DFT results

## V8C7 (space group P4_332, No. 212), interstitial Si (Si_i)
DFT-r2SCAN results
binding energy (BE) of one additional Si atom: -4.33 eV
relaxation volume of one Si interstitial: 11.0 Å3
Δμ_tot of the cell upon incorporation of a single Si atom: 0.00 Bohr magnetons